Compound & Space group & Theory & Result \\
\hline
Zr3CoAl3Si2 & No. 189 & DFT-r2SCAN & n(Si 3p) per atom summed over filled states 3.0; DOS-weighted average of E − E_F over occupied Si 3p states -3.64 eV \\
Zr4BTe4 & C2/m & DFT-r2SCAN & n(Te 5p) per atom summed over filled states 4.4; DOS-weighted average of E − E_F over occupied Te 5p states -3.15 eV \\
Tl2CuMnCl6 & No. 87 & DFT-HSE06 & largest sphere-integrated Mn moment magnitude 4.38 μ_B; largest sphere-integrated Cu moment magnitude 0.60 μ_B \\
NaIn2F7 & No. 65 & DFT-r2SCAN & mean atomic volume 14.6 Å³/atom \\